Computed values

compound & space group & system & functional & remark & result \\
\hline
3C-SiC & F-43m & Ca migration by the interstitial mechanism, path: the lowest for long-range travel, charge +2 & DFT-r2SCAN & a rival form or path lies close; not checked against measurements & migration volume ΔV$_{m}$ = ∂E$_{m}$/∂P 1.0 Å³; minimum ∂E$_{m}$/∂ε$_{biax}$ over orientations, (001) plane, tensile strain positive -20 meV/%; highest slope of migration energy vs. tensile biaxial strain in the (001) plane among hop orientations -17 meV/%; min. dE_m/dε over orientations (uniaxial stress ∥ [110], tensile ε > 0) -126 meV/%; maximum strain derivative of the migration barrier over orientations, uniaxial stress along [110] (tensile strain positive) 108 meV/% \\
bcc W(100) with one adsorbed C atom per cell & - & 161 Å² surface cell & r2SCAN + Boltzmann transport & this method missed its lab check; the bare face reconstructs in this cell & diffusivity of surface scattering, 1 - p (0 if perfectly specular) 0.660; dρ/d(1/t) per surface in the thick-film limit 12.85 μΩ cm nm; diffuse surface scattering cross section per defect 37.4 Å²; resistivity-thickness product increment from surface defects, per unit areal density (1 nm⁻²), referenced to the clean surface 7.28 μΩ cm nm \\
unsupported 6-cation-layer (100) slab cleaved from ferroelectric o-ZrO$_{2}$ (Pca21) & - & c as the polar axis, uptake of 1 H$_{2}$O per surface in a 26 Å² cell & r2SCAN+rVV10 & not checked against measurements; sensitive to the arrangement of H & abs(E$_{vac}$(top face) − E$_{vac}$(bottom face)) 0.00 eV; ΔIP vs. bare film (bulk VBM reference, mean of both surfaces) -0.61 eV \\
w-Al$_{0.583}$In$_{0.417}$N with a 180° domain wall on (10-10) & - & zigzag inversion domain boundary (IDB*), single random configuration of 216 sites & r2SCAN+rVV10 & not checked against measurements; the path didn't fully converge & mean barrier for uniform one-step translation of the domain wall without kinks or nuclei 526 mJ/m² \\
H_i defect in amorphous In-Ga-Zn oxide, cation ratio In:Ga:Zn = 1:4:1 & - & sample-averaged & r2SCAN + transition-state theory & a learned potential made the glass; the activation energy is too high, to judge by measurements & activation energy for defect diffusion (charge +1, 100–400 °C) 1.37 eV \\
an N dangling bond (backed by three Ga) near the interface of SiO2 on the polar faces of GaN & - & 1.0 Å into the GaN from interface 2, the N face, (000-1), of GaN against SiO2, total charge 0, reaction: N• + H2 → N-H + H & HISS & one path at one site in one model; the reactants have a lower arrangement; not checked against measurements & barrier for the forward reaction 0.55 eV \\
freestanding HfO$_{2}$ membrane with (100) faces and 6 cation layers, derived from the antipolar orthorhombic Pbca polymorph & - & indexed with a = 10.0 Å, b = 5.2 Å, c = 5.0 Å, 1 × (3 O → 2 N) per face per 26 Å² cell & r2SCAN+rVV10 & not checked against measurements; the k-mesh can miss a band edge & E$_{ea}$ relative to the bulk conduction-band edge (mean of both sides) 2.76 eV \\
tetragonal (P42/nmc) Hf0.5Zr0.5O2 with Be on 9.38% of the cation sites and compensating vacancies on 4.69% of the O sites & - & stress-free, one quasi-random Zr15Hf14Be3O61 cell & DFT-r2SCAN & not checked against measurements; the tetragonal cell is distorted, and is tetragonal only on average & mean optical dielectric constant 4.67 \\